1. 4H-silicon carbide, scandium dopant on a carbon site (ScC), 4H, C(h) site, q = +1, Sc off-site in an interstitial-vacancy-like geometry, no phonon-carrier scattering, n_def = 1e20 cm⁻³, isotropic average: PBEsol (partly with r2SCAN force constants) + T-matrix and Boltzmann transport (remark: the same calculation in r2SCAN missed its lab check on dopants that give free carriers; the defect's scattering is probably a little low; from a small supercell, whose images affect the defect strongly) LTC at 300 K with the defect modelled solely by changes in interatomic force constants 184 W m-1 K-1